{"compound": "Li2ClF", "space_group": "P4/mmm", "system": "(110) surface, 7.2 Å film", "method": "r2SCAN+D3(BJ)", "remark": "doubtful: it includes the strain energy of another functional's geometry", "surface energy [J m⁻²]": 0.10}
{"compound": "thenardite (Na₂SO₄)", "system": "(001)-oriented surface, 6.2 Å film", "method": "PBE", "surface energy [J m⁻²]": 0.29}
{"compound": "matlockite (PbFCl)", "system": "(100)-oriented surface, 6.1 Å film", "method": "PBE", "surface energy [J m⁻²]": 0.34}
{"compound": "CsAsF6", "space_group": "R-3", "system": "(11-20) surface, 3.7 Å film", "method": "PBE", "remark": "doubtful: it includes the strain energy of another functional's geometry", "surface energy [J m⁻²]": 0.06}
{"compound": "ZrSiTe (100)", "space_group": "P4/nmm", "system": "20.4 Å film", "method": "PBE", "remark": "doubtful: it includes the strain energy of another functional's geometry", "surface energy [J m⁻²]": 1.34}
{"compound": "K₂TiF₆ (101̄0)", "space_group": "P3̄m1", "system": "19.8 Å film", "method": "PBEsol", "surface energy [J m⁻²]": 0.19}
{"compound": "rock-salt ZrN", "space_group": "Fm-3m", "system": "(001) surface, 13.8 Å film", "method": "MACE-MPA-0 (machine-learned potential)", "surface energy [J m⁻²]": 1.40}
{"compound": "HfTa₂C₃ (001)", "space_group": "I4/mmm", "system": "13.5 Å film", "method": "PBEsol", "surface energy [J m⁻²]": 1.88}
{"compound": "alpha-Bi (112̄0)", "system": "13.7 Å film", "method": "WC", "surface energy [J m⁻²]": 0.52, "measured": "Bi (phase not stated): mean surface energy = 0.55 J/m² (523 K)"}
{"compound": "TaNbTe₈ (100)", "space_group": "P422", "system": "6.5 Å film", "method": "PBEsol", "surface energy [J m⁻²]": 0.18}
{"compound": "InGaAsP (112̄0)", "space_group": "P3m1", "system": "8.3 Å film", "method": "r2SCAN+D4", "remark": "doubtful: it includes the strain energy of another functional's geometry", "surface energy [J m⁻²]": 0.70}
{"compound": "PtPdGeSi (100)", "space_group": "Pmn2₁", "system": "7.2 Å film", "method": "SCAN", "remark": "doubtful: it includes the strain energy of another functional's geometry", "surface energy [J m⁻²]": 1.48}
{"compound": "β-NaFeO2-type LiInSe₂ (010)", "system": "4.2 Å film", "method": "PBEsol+D3(BJ)", "remark": "doubtful: it includes the strain energy of another functional's geometry", "surface energy [J m⁻²]": 0.56}
{"compound": "HfIrSi2", "space_group": "Pmn21", "system": "(110) surface, 9.9 Å film", "method": "PBEsol", "remark": "doubtful: it includes the strain energy of another functional's geometry", "surface energy [J m⁻²]": 1.63}
{"compound": "HfGa (112̄0)", "space_group": "P6̄m2", "system": "9.4 Å film", "method": "RPBE", "remark": "doubtful: it includes the strain energy of another functional's geometry", "surface energy [J m⁻²]": 1.27}
{"compound": "TaSiC2", "space_group": "P3m1", "system": "(11-20) surface, 9.6 Å film", "method": "PBE", "remark": "doubtful: it includes the strain energy of another functional's geometry", "surface energy [J m⁻²]": 1.96}
{"compound": "ScVGe₂Si₂ (010)", "space_group": "Amm2", "system": "3.6 Å film", "method": "PBE", "remark": "doubtful: it includes the strain energy of another functional's geometry", "surface energy [J m⁻²]": 1.44}
{"compound": "CdPbSSe (112̄0)", "space_group": "R3m", "system": "6.1 Å film", "method": "PBE", "surface energy [J m⁻²]": 0.36}
{"compound": "rock-salt SrO (110)", "space_group": "Fm3̄m", "system": "9.1 Å film", "method": "rigid-ion Morse (force field)", "surface energy [J m⁻²]": 1.09}
{"compound": "SnSiO₄ (010)", "space_group": "Cmmm", "system": "6.5 Å film", "method": "PBEsol+D3(BJ)", "remark": "doubtful: it includes the strain energy of another functional's geometry", "surface energy [J m⁻²]": 1.45}
{"compound": "Li₂CuGe (110)", "space_group": "F4̄3m", "system": "4.2 Å film", "method": "PBE", "surface energy [J m⁻²]": 0.71}
{"compound": "Li₃GaAl₂O₆ (100)", "space_group": "C2/m", "system": "13.0 Å film", "method": "revPBE", "remark": "doubtful: it includes the strain energy of another functional's geometry", "surface energy [J m⁻²]": 1.87}
{"compound": "cuprite-type Ag₂O (111)", "system": "5.4 Å film", "method": "PBE+D3(BJ)", "remark": "doubtful: it includes the strain energy of another functional's geometry", "surface energy [J m⁻²]": 0.75}
{"compound": "CoPd2Ni2", "space_group": "I4mm", "system": "(110) surface, 3.7 Å film", "method": "PBEsol", "surface energy [J m⁻²]": 2.19}
{"compound": "Pt2GeSi", "space_group": "Pmn21", "system": "(100) surface, 7.3 Å film", "method": "PBE", "surface energy [J m⁻²]": 1.23}
{"compound": "KIn4", "space_group": "I4/mmm", "system": "(100) surface, 4.9 Å film", "method": "LDA", "remark": "doubtful: it includes the strain energy of another functional's geometry", "surface energy [J m⁻²]": 0.52}
{"compound": "Ni₂B (101)", "space_group": "I4/mcm", "system": "6.4 Å film", "method": "PET-OMat-S (machine-learned potential)", "surface energy [J m⁻²]": 2.28}
{"compound": "GeSi2C2Sn", "space_group": "Imm2", "system": "(100) surface, 6.2 Å film", "method": "PBEsol", "surface energy [J m⁻²]": 1.68}
{"compound": "B2 CoFe", "space_group": "Pm-3m", "system": "(110) surface, 6.0 Å film", "method": "PET-OMat-S (machine-learned potential)", "surface energy [J m⁻²]": 2.35}
{"compound": "La₂ScFeO₆ (112̄0)", "space_group": "P6̄m2", "system": "7.6 Å film", "method": "PET-OMat-S (machine-learned potential)", "remark": "not the ground state", "surface energy [J m⁻²]": 0.68}
{"compound": "IrPtGeSi (010)", "space_group": "Pmc2₁", "system": "12.2 Å film", "method": "PBEsol", "surface energy [J m⁻²]": 2.13}
{"compound": "TiNbGe₂ (010)", "space_group": "Cmmm", "system": "7.0 Å film", "method": "PBEsol", "surface energy [J m⁻²]": 1.32}